Task: estimate the r2SCAN meta-GGA result for NaSrNi2N2 (#47).
Answer: energy of formation -0.35 eV per atom